bare Rh(111), N atom (bonded to 2 N, and to Rh of the surface) of intact adsorbed benzotriazole, coverage 1.01 per nm² / r2SCAN on r2SCAN+rVV10 geometries / initial-state Bader charge of N (no core hole) -0.21 e / Bader charge of N with the core hole (hole charge included) -0.42 e / Bader electrons gained by the adsorbate upon core-hole creation (overestimates the charge transfer) 0.91
amorphous In-Ga-Zn oxide (In:Ga:Zn = 1:1:2), hydroxyl's O at interstitial H (charge +1) / r2SCAN with a full core hole (remark: such values missed their lab check; a learned potential made the glass; some sites include a lasting rearrangement of the glass) / O K-edge XAS centroid shift std. dev. (1σ, 16 sites) 0.24 eV / O K-edge absorption centroid shift relative to the same atom without the defect, averaged over the 3 sites coordinated by 1 Ga and 1 Zn 0.81 eV / O K-edge absorption centroid shift relative to the same atom without the defect, averaged over the 4 sites coordinated by 2 In and 1 Zn 0.90 eV / O K-edge absorption centroid shift relative to the same atom without the defect, averaged over the 3 sites coordinated by 1 In and 2 Zn 0.86 eV
the reaction Co(CH2CHCH2)(CO)3* → Co(CH2CHCH2)(CO)2* + CO* on Si-terminated CoSi2(111) / rev-vdW-DF2 (remark: this method missed its lab check) / apparent activation energy relative to the gas-phase reactant -0.29 eV
α-cristobalite SiO2(101) with 4.9 single silanols per nm², O atom (in C3H7Cl3MoO; bonded to C and Mo) of the adsorbed product of the step O-MoCl4* + iPrOH → O-MoCl3(OiPr)* + HCl (earlier: MoCl5 binds at O-H and loses Cl as HCl), coverage 0.61 per nm² / HSE06 ΔSCF on r2SCAN+rVV10 geometries (remark: its lab check passed, but had no case like this; the product may have lower forms) / binding energy E_b of the oxygen 1s level with respect to the vacuum level of the surface without adsorbates (calibrated to one measured line) 537.84 eV / O 1s core-level shift with respect to the substrate line -0.11 eV
ruthenium monosilicide (RuSi) [Pm-3m], slip on (110) with slip vector [001] / RPBE on r2SCAN geometries (remark: not checked against measurements) / unstable stacking fault energy γ_usf with relaxation only normal to the slip plane 1154 mJ/m²
Y2Si2O7 glass, reaction Y-O + H2O → Y-OH + H-O of one molecule with one Y-O bond, at one 2.37 Å bond picked as typical, with the attacked Y bonded to 7 O, and the leaving O to 1 Si and 2 Y at angles of 87° and 129° to the bond / r2SCAN+rVV10 (remark: a learned potential made the glass; other bonds change too; the attacked bond doesn't fully break) / ZPE-corrected minus uncorrected reaction energy (both measured from the free gas and the empty glass) 0.14 eV
an interstitial O2 molecule in amorphous In-Ga-Zn oxide (In:Ga:Zn = 2:1:2) / HISS (remark: a learned potential made the glass; not checked against measurements, and a related check on crystals missed) / standard deviation over sites beside voids of the effective correlation energy U 0.24 eV
a free-standing (001) film of 8 cation layers cut from polar orthorhombic (Pca21) Hf0.5Zr0.5O2, polar axis c, Hf and Zr in alternate planes, with 2 H2O taken up on each face and 1 × (H⁺ taken off on the positive face and H⁺ added on the negative face) per 26 Å² cell / r2SCAN+rVV10 (remark: not checked against measurements) / surface stress component parallel to the 5.04 Å lattice vector (positive = tensile) 0.24 N/m / surface stress component perpendicular to the 5.04 Å axis (positive in tension) -1.21 N/m / absolute in-plane shear surface stress parallel to the 5.04 Å cell edge 0.99 N/m
sinoite (disilicon dinitride oxide), Zn_Si defect, charge +1, spin 3/2, about C1 symmetry, nucleus: N with 2 Si at 1.74 to 1.75 Å and 1 Zn at 1.92 Å, 3.02 Å from the atom with the most spin / r2SCAN on HSE06 geometries (remark: not fully relaxed; in a test radical the isotropic part was over 25% off the all-electron value) / ¹⁴N Fermi contact hyperfine constant 15.1 MHz / dipolar hyperfine coupling T of ¹⁴N (A∥ = A_iso + 2T) 11.4 MHz
SiO(ads) → O(ads) + Si(ads) on IrSi(011) (Si termination, cell axes b < a < c) / optB88-vdW//rev-vdW-DF2 (remark: the same calculation in rev-vdW-DF2 missed its lab check) / intrinsic activation energy of the surface step, from the adsorbed reactant 1.73 eV / apparent activation energy relative to the gas-phase reactant -1.42 eV
orthorhombic antipolar Hf0.5Zr0.5O2 (space group No. 61, Pbca) containing aluminum on 6.25% of its cation sites and charge-balancing oxygen vacancies on 1.56% of its O sites, clamped to the polar phase's (111) plane at -3% biaxial strain, in its own lowest orientation, one quasi-random Hf15Zr15Al2O63 cell / GGA-PBEsol (remark: not checked against measurements) / smallest of the three pseudocubic lattice parameters 4.949 Å / intermediate edge length of the pseudocubic cell 5.005 Å / long-axis lattice parameter of the pseudocubic cell 5.166 Å
tetragonal (P42/nmc) HfO2 with Gd on 6.25% of the cation sites and compensating vacancies on 1.56% of the O sites, clamped to the polar phase's (111) plane at -3% biaxial strain, in its own lowest orientation, one quasi-random Hf30Gd2O63 cell / DFT-LDA (remark: not checked against measurements; the tetragonal cell is distorted, and is tetragonal only on average) / mean electronic dielectric constant 4.97